AlGa4As3N2 (space group C2, #5), under 8 GPa pressure
functional: HISS
theoretical band gap: 1.94 eV

MgHg2Zn2Te5 (space group R3m)
functional: HSE
theoretical band gap: 1.06 eV

Cd2Rh3Sb (space group P-3m1, #164), with the lattice vectors of Rh3Zn2Sb
functional: r²SCAN-L
theoretical band gap: 0.00 eV

Zn3Cd2MgSe6 (space group P3m1, #156)
functional: B3LYP
theoretical band gap: 2.00 eV

ordered In0.5Ga0.25Al0.25Sb (space group Amm2, #38)
functional: HISS
theoretical band gap: 0.91 eV

TaAu3SSe3 (space group R3m, #160), with the lattice vectors of Ag3TaSSe3
functional: HSE
theoretical band gap: 1.10 eV

Ir4YCa (space group F-43m, #216), +3% biaxial strain in (001), no Poisson relaxation
functional: HSE
theoretical band gap: 0.00 eV

caesium hexachloroniobate(V) (CsNbCl6) (space group R-3, #148), under 8 GPa pressure
functional: HSE
theoretical band gap: 3.01 eV

hexagonal Pd2Ge (space group P-62m, #189)
functional: HSE
theoretical band gap: 0.00 eV

NbNi2In (space group Fm-3m)
functional: MN12-SX
theoretical band gap: 0.00 eV

MgLi2SiSe3S (space group P1, #1)
functional: B3LYP
theoretical band gap: 4.29 eV

GaPS2Se2 (space group C2), on the lattice of InPS2Se2
functional: WC
theoretical band gap: 1.71 eV